compound & symmetry & system & theory & remark & magnetic moment [Bohr magnetons per atom] & experiment \\
\hline
Fe5Al2 & R-3m & (0001) surface, 11.6 Å film & PBEsol & - & 1.56 & - \\
V$_6$AlSn & Pm$\bar{3}$ & - & HISS & - & 0.36 & - \\
Fe$_3$Sn (111) & Pm$\bar{3}$m & 4.3 Å thick & PBEsol & - & 1.84 & - \\
FeGeOS & P212121 & - & r2SCAN & - & 0.40 & - \\
VPd$_5$ (100) & Cmmm & 7.7 Å thick & optPBE-vdW & - & 0.19 & - \\
LaPt & - & (110) film, about 13 Å thick, with Sm for the outermost La & r2SCAN & - & 0.99 & - \\
Ni$_3$Fe (100) & P4/nmm & 7.3 Å thick & BLYP & - & 1.17 & - \\
Mn$_2$Si$_3$Ge & Amm2 & - & PBEsol & - & 0.31 & - \\
MnAl$_2$Ge (001) & Cmcm & 3.9 Å thick & HSE06 & - & 0.43 & - \\
Co$_2$GaAl & - & (110) film, approximately 8 Å thick, with Mn on the outermost Al sites & r2SCAN & - & 0.88 & - \\
wolframite-type FeVO4 & P2/c & (001) surface, 4.8 Å film & PBEsol+U & not the ground state & 0.83 & - \\
VCdI$_4$ & C2/m & sheet, 1-layer-thick film & r2SCAN+D3(BJ) & - & 0.50 & - \\
hexagonal cesium trichlorovanadate(II) & P6$_3$/mmc & (11$\bar{2}$0) surface plane, 10.8 Å thick & HSE06 & not the ground state & 0.60 & - \\
Fe & Fm-3m & - & PBEsol & doubtful & 0.38 & Fe (Im-3m): saturation moment per atom = 2.216 μB (near 0 K) \\
InNiO3 & R3c & (11-20) surface, 5.2 Å film & HSE06 & - & 0.20 & - \\
Co$_5$Pd & P$\bar{3}$m1 & - & r2SCAN & - & 1.60 & - \\
VSnS$_4$ & P2/c & sheet, 2-layer & rVV10 & - & 0.17 & - \\
Ta$_2$MnFe (110) & Fm$\bar{3}$m & 4.3 Å thick & mBEEF & - & 0.61 & - \\
iron(II) diphosphate (010) & C2/m & 4.0 Å thick & PBEsol & - & 0.73 & - \\
LiLa2ReO6 & P21/c & (010) surface, 8.5 Å film & r2SCAN & - & 0.20 & - \\
L10 FeNi & P4/mmm & - & r2SCAN & - & 1.78 & Fe0.5Ni0.5 (alloy, Fm-3m): saturation moment per atom = 1.56 μB (single crystal, 300 K, disordered, volume magnetization) \\
Cr2Pt6B & - & (111) film, about 14 Å thick (on the ordered crystal's own axes), with V for the outermost Cr & r2SCAN & - & 0.68 & - \\
La$_2$CoNiO$_6$ (11$\bar{2}$0) & R$\bar{3}$ & 10.9 Å thick & PBEsol & - & 0.24 & - \\
MoMn$_2$Al (110) & P4/mmm & 4.2 Å thick & PBEsol & doubtful & 0.75 & - \\
MoCo$_5$Pt$_6$ & Immm & - & PBEsol & - & 0.75 & - \\
TiNb$_2$V (110) & F$\bar{4}$3m & 4.5 Å thick & r2SCAN & doubtful: the cells may be in different spin or electronic states, so their differences needn't come from the stated change & 0.77 & - \\
FeCo$_3$Ni$_2$ & P$\bar{1}$ & - & PBEsol & - & 1.44 & - \\
CoNi$_3$Cu$_2$ & P4mm & - & GAM & - & 0.58 & - \\
Co$_2$PtNi$_4$ (100) & Imm2 & 6.3 Å thick & PBEsol & - & 1.00 & - \\
VMnAl$_2$ (110) & F$\bar{4}$3m & 8.3 Å thick & r2SCAN & doubtful & 0.24 & - \\
NaFeH$_3$ (11$\bar{2}$0) & P6$_3$/mmc & 10.0 Å thick & HSE06 & doubtful: the run may have ended in a false, metastable or unconverged electronic or spin state & 0.44 & - \\
TiMn$_2$S$_6$ & C2/m & sheet, 1-layer-thick film & r2SCAN+rVV10 & - & 0.67 & - \\